Computed values

At the HSE06 level, the (0001) face of AlGeO$_{3}$ [P$\bar{3}$1m, no. 162] (top layer Ge, then 3 O, from the bulk band edges) shows an electron affinity of 1.80 eV.
According to HSE06, the (001) face of Ca$_{2}$PO$_{3}$N [Pnma, no. 62] (top layer Ca, then 2 O, from the bulk band edges) has an electron affinity of -1.07 eV.